[DFT-r2SCAN] Cu9In4 (P-43m), at 10 GPa (remark: without LO-TO splitting): highest zone-center phonon = 265 cm-1
[vdW-DF-cx] Ag3NO3Se (R3c): hole mass (harmonic mean over directions) = 1.414 m_e
[PBEsol+SOC] Mn2N (P4_2/mnm): density of states within about 0.2 eV of the Fermi level = 0.881 states/eV per atom, largest spin moment on one atom = 2.269 μB, largest orbital moment on one atom, in size = 0.020 μB [measured: Mn2N (ξ-Fe2N type, Pbcn): ordered moment 1.4 μB (for Mn, 230 K, neutron diffraction)]
[optPBE-vdW] CF5NS2 (P-1), at 6 GPa: calculated band gap = 3.11 eV
[SCAN] CaMnO2 (P4/mmm) (remark: not the ground state): density of states within about 0.2 eV of the Fermi level = 0.196 states/eV per atom, mean Fermi velocity = 4.956 10⁵ m/s, spin polarisation near the Fermi level = 8.94 %, largest spin moment on one atom = 3.472 μB
[PET-MAD-S 1.6 (machine-learned potential)] Nb4CN3 (Cmmm): bulk modulus = 261 GPa
[PET-OMat-S (machine-learned potential)] Co4MnVS8 (R3m): lowest optical phonon at the zone centre (negative if imaginary) = 150.8 cm⁻¹
[DFT-r2SCAN] TiSn2O6 (P-31m): density = 6.213 g/cm³, mean distance to the nearest neighbour = 2.016 Å, lattice constant a = 5.194 Å, lattice constant c = 4.362 Å, mean distance from the Ti site to its 6 nearest neighbours = 2.000 Å